Computed values

- MgZn3O4 in P-43m, neutral Cu interstitial, 32-atom cell: PBE largest shift of a host atom 0.826 Å
- Si4GeC3 in P-43m, neutral Ge interstitial, 32-atom cell: PBEsol largest shift of a host atom 1.746 Å
- NbWTe4 in P-6m2, neutral Nb interstitial, 24-atom cell: rev-vdW-DF2 largest shift of a host atom 1.780 Å
- Sn₂Si₃Ge₅ in C2, #5, neutral Ge self-interstitial (Geᵢ), 30 atoms/cell: PBEsol largest shift of a host atom 0.300 Å
- monoclinic HfO2 in P21/c, neutral O interstitial, 24-atom cell: r2SCAN largest shift of a host atom 0.679 Å
- Ga₄AlPSb₄ in Cm, #8, neutral F interstitial (Fᵢ), 30 atoms/cell: PBE largest shift of a host atom 0.472 Å
- W₂S₃Se in P3m1, #156, neutral W self-interstitial (Wᵢ), 24-atom supercell at +1% (0001) epitaxial strain: PBE+D3(BJ) (remark: doubtful: the cells may differ in a second way, such as a distortion that only some of them made, so their differences needn't come from the stated change) largest shift of a host atom 1.015 Å
- SiGe₃N₄O₂ in P1, #1, neutral O self-interstitial (Oᵢ), 30 atoms/cell: PBEsol largest shift of a host atom 0.524 Å
- SrZrNi4P4 in C2/m, neutral O interstitial, 30-atom cell: PBEsol largest shift of a host atom 0.618 Å
- copper(II) oxide (CuO) in P4₂/mmc, #131, neutral O self-interstitial (Oᵢ), 32 atoms/cell: PBE largest shift of a host atom 0.695 Å
- AlInO₃ in R3c, #161, neutral H interstitial (Hᵢ), 40 atoms/cell: PBE largest shift of a host atom 0.154 Å
- zinc-blende gallium(III) phosphide, neutral H interstitial (Hᵢ), 32 atoms/cell: PBE largest shift of a host atom 0.506 Å
- rhombohedral graphite (carbon), neutral C self-interstitial (Cᵢ), 32 atoms/cell: rev-vdW-DF2 largest shift of a host atom 0.527 Å
- HgGeSb2Te5 in P3m1, neutral O interstitial, 36-atom cell: rev-vdW-DF2 largest shift of a host atom 0.450 Å
- GeSi₃O₈ in C2, #5, neutral F interstitial (Fᵢ), 24 atoms/cell: PBEsol largest shift of a host atom 0.621 Å
- zinc-blende gallium(III) nitride, neutral Li interstitial (Liᵢ), 32 atoms/cell: PBEsol largest shift of a host atom 0.101 Å
- K₄NaCl₅ in I4/m, #87, neutral H interstitial (Hᵢ), 30 atoms/cell: PBEsol largest shift of a host atom 0.024 Å
- NaH₂AlCO₅ in Imma, #74, neutral F interstitial (Fᵢ), 40 atoms/cell: LDA largest shift of a host atom 0.642 Å
- GaAl3As4 in Pm, neutral O interstitial, 32-atom cell: PBE largest shift of a host atom 0.544 Å
- CdHgBe₃Se₅ in Imm2, #44, neutral vacant Se site (VSe) (site 5 of 5), 50 atoms/cell: PBE largest shift of a host atom 0.785 Å
- tetrataenite (NiFe), neutral O interstitial (Oᵢ), 32 atoms/cell: r2SCAN largest shift of a host atom 0.151 Å
- Zr₃Ge₃N₈ in C2, #5, neutral Cu interstitial (Cuᵢ), 28 atoms/cell: PBE largest shift of a host atom 0.256 Å
- Cd₂SSe in R3m, #160, neutral S self-interstitial (Sᵢ), 28 atoms/cell: PBEsol largest shift of a host atom 1.166 Å
- Ta3NbS8 in Pmm2, neutral N interstitial, 24-atom cell: PBE+D3(BJ) largest shift of a host atom 0.738 Å
- pyrite palladium diselenide, neutral Se self-interstitial (Seᵢ), 24 atoms/cell: PBEsol largest shift of a host atom 1.274 Å
- Zr₃HfO₈ in Amm2, #38, neutral vacant O site (VO) (site 6 of 6), 24 atoms/cell: PBE largest shift of a host atom 0.096 Å
- Ti₃TaAl₈ in Cm, #8, neutral H interstitial (Hᵢ), 24 atoms/cell: PBEsol largest shift of a host atom 0.069 Å
- Cu₂GaAlSe₄ in I4̄, #82, neutral Se self-interstitial (Seᵢ), 40 atoms/cell: LDA largest shift of a host atom 1.298 Å
- Ga₅AlP₃As₃ in Pm, #6, neutral As self-interstitial (Asᵢ), 24 atoms/cell: r2SCAN largest shift of a host atom 1.091 Å
- In3NAs2 in P3m1, neutral In interstitial, 24-atom cell: PBEsol largest shift of a host atom 1.071 Å
- Nb₄VS₈ in P6₃/mmc, #194, neutral S self-interstitial (Sᵢ), 26 atoms/cell: PBEsol largest shift of a host atom 0.328 Å
- ScInSi₂O₇ in C2, #5, neutral Li interstitial (Liᵢ), 33 atoms/cell: PBE largest shift of a host atom 0.581 Å